Simulation summary

Within MACE-MPA-0 (machine-learned potential), Ti2TaFe (I4/mmm) is found to have a mean atomic volume of 15.6 Å³/atom.